{"compound": "S2 Se1", "space_group": "No. 5", "system": "at 2 GPa", "method": "PBE+D3(BJ)", "length of lattice vector a [Å]": 6.794, "unit cell dimension b [Å]": 4.023, "unit cell dimension c [Å]": 9.362, "ρ [g/cm³]": 3.715, "mean nearest-neighbour distance [Å]": 2.146, "d_min(Se–first shell) [Å]": 2.289}
{"compound": "Fe1 La1 O4 Tb1", "space_group": "No. 36", "method": "PBE+U", "length of lattice vector a [Å]": 5.443, "unit cell dimension b [Å]": 12.23, "unit cell dimension c [Å]": 5.837}
{"compound": "Bi1 Li5", "space_group": "No. 155", "method": "GGA-PBE", "length of lattice vector a [Å]": 5.247, "unit cell dimension c [Å]": 14.96, "ρ [g/cm³]": 3.404, "mean nearest-neighbour distance [Å]": 2.953}
{"compound": "Ge2 Mn3 Ni1 O8", "space_group": "No. 74", "method": "PBE+U", "length of lattice vector a [Å]": 6.002, "unit cell dimension b [Å]": 12.20, "unit cell dimension c [Å]": 8.789}
{"compound": "Cl1 Li4 P1", "space_group": "No. 166", "system": "under biaxial strain of -1% in the (0001) plane", "method": "GGA-PBEsol", "length of lattice vector a [Å]": 4.164, "unit cell dimension c [Å]": 21.25, "ρ [g/cm³]": 1.470, "mean nearest-neighbour distance [Å]": 2.436, "d_min(P–first shell) [Å]": 2.349, "longest center-to-vertex distance in the P coordination polyhedron [Å]": 2.443}
{"compound": "HfGeSi2O8", "space_group": "I-4m2", "system": "-1% biaxial strain in the (110) plane", "method": "GGA-PBEsol", "length of lattice vector a [Å]": 6.365, "unit cell dimension c [Å]": 5.934, "ρ [g/cm³]": 6.015, "mean nearest-neighbour distance [Å]": 1.695, "d_min(O–first shell) [Å]": 1.617, "longest center-to-vertex distance in the O coordination polyhedron [Å]": 1.645}
{"compound": "Ga6 In6 S2 Se9 Te1", "space_group": "No. 157", "system": "under biaxial strain of +2.4% in the (0001) plane", "method": "PBE+D3(BJ)", "length of lattice vector a [Å]": 6.885, "unit cell dimension c [Å]": 16.35, "ρ [g/cm³]": 4.971, "mean nearest-neighbour distance [Å]": 2.575, "d_min(In–first shell) [Å]": 2.535, "longest center-to-vertex distance in the In coordination polyhedron [Å]": 2.815}
{"compound": "Ba2 O6 Ta1 Ti1", "space_group": "No. 123", "method": "GGA-PBE", "length of lattice vector a [Å]": 4.074, "unit cell dimension c [Å]": 8.176, "ρ [g/cm³]": 7.335, "mean nearest-neighbour distance [Å]": 2.185}